Calculated properties

the gas-phase ligand exchange Pt(CH3)2(cod) + AlI3 → Pt(CH3)(cod)I + Al(CH3)I2 (cod: 1,5-cyclooctadiene) was studied in ωB97X-D3(BJ), where its Pt-I distance (new bond, first product) equals 2.58 Å, its Mayer bond order (MBO) of the newly formed Pt–I bond in the first product equals 0.80, its Hirshfeld charge of Pt in the first product equals 0.35 e, its r(Al–C) for the bond formed in the second product equals 1.93 Å, its Mayer bond order (MBO) of the newly formed Al–C bond in the second product equals 1.14 and its Hirshfeld charge at the Al center of the second product equals 0.44 e.